Crystal, Space group, System, Method, Remark, Result
CoPt9Pd2, P4/mmm, "Ni substituting for Co, 1 in 4", vdW-DF2, not the ground state; doubtful, net spin moment of the cell 12.13 μB
Al2Cu3Ag2, R3m, "neutral Vac_Cu (next to 6 Al and 6 Cu), cell size N_atoms = 28", PBEsol, -, density of states within about 0.4 eV of the Fermi level 0.317 states/eV per atom